DFT results

crystal  symmetry  functional  adsorption energy of OH less that of OOH by RPBE [eV]
lanthanum iridium germanide LaIr4Ge6  I-42m, #121  RPBE  -3.218